HISS gives a neutral Sc interstitial in Sc6PtBi2 in P31m (27-atom cell) a DOS near EF (about ±0.4 eV) of 0.580 states/eV per atom.